Computed values

## single-silanol-terminated (101) surface of α-cristobalite SiO2 with a hydroxyl density of 4.9 nm⁻², etch step (*NH)SiF(CH3)2 + HF(g) → *NH2 + SiF2(CH3)2(g) (HF breaking the last Si-N back bond), 1.63 nm² surface cell
transition-state theory on HSE06-D3(BJ)//r²SCAN+rVV10 with a ωB97M-V cluster correction results
remark: r2SCAN+rVV10 missed its lab check on barriers
log10 of the rate of crossing the barrier in s⁻¹ (from the gas at 1 Torr, per free site, 25 °C): -2.3
log10 of the rate of crossing the barrier in s⁻¹ (from the gas at 1 Torr, per free site, 250 °C): -0.1
log10 of the rate of crossing the barrier in s⁻¹ (from the gas at 1 Torr, per free site, 600 °C): 1.1
log10 of the rate constant of crossing the barrier in s⁻¹ (from the adsorbed state, 25 °C): 2.6
log10 of the rate constant of crossing the barrier in s⁻¹ (from the adsorbed state, 250 °C): 6.7
log10 of the rate constant of crossing the barrier in s⁻¹ (from the adsorbed state, 600 °C): 8.8